Simulation summary

G0W0@ωB97X-D3(BJ)//ωB97X-D3(BJ) predicts that gaseous WO3 (name: tungsten trioxide) (remark: not checked against measurements) has an IE of occupied level 7, numbered from the top with degenerate levels merged of 28.9 eV.
HSE06 on r²SCAN geometries gives a Zn atom (bonded to 4 O at 1.89 to 2.09 Å) in amorphous InZnO_x (In/Zn = 5/1) (defect-free, quenched sample 6) (remark: such values missed their lab check; a learned potential made the glass) a nuclear quadrupole coupling constant C_Q of ⁶⁷Zn of -19.2 MHz.